* Cd5O2(PO4)2(001) slab [P2_1/c]: r2SCAN+rVV10 ionization potential (IP) 6.2 eV
* MgHgTe2 [P-4m2]: r2SCAN+rVV10 bulk modulus 41 GPa
* Ir14Zn14B [P3]: revTPSS theoretical band-gap energy 0.0 eV
* Mg2SiO4 [Fd-3m], interstitial H: DFT-r2SCAN binding energy Eb of one inserted H atom -3.56 eV, relaxation volume of one H interstitial 3.1 Å³, change in total magnetic moment of the cell on adding one H atom 1 μ_B
* PbHg6Cd11Se6S12 [P1]: r2SCAN+rVV10 net magnetization 0.0 μB/atom
* Hf4Zr16O37S [P1], V_Zr^{0}, μ_Zr at the Zr-rich limit: DFT-r2SCAN defect formation enthalpy ΔHf 0.6 eV
* Mo4NiC2 [I4/mmm], (001) surface, no spin: DFT-r2SCAN surface energy γ 1.7 J/m²
* Th2Pa2O9(01-12) slab [P-3m1]: DFT-r2SCAN surface energy γ 1.0 J/m²